First-principles data

compound  symmetry  system  theory  result  measured
NiAs-type BeTe  -  P = 10 GPa  HSE06  calculated band gap 0.00 eV  BeTe (F-43m) at ambient pressure: band gap = 2.8 eV
Ga3Al4P6As  R3m  +1.2% (0001) biaxial strain  MACE-MPA-0 (machine-learned potential)  volume 21.5 Å³ per atom  -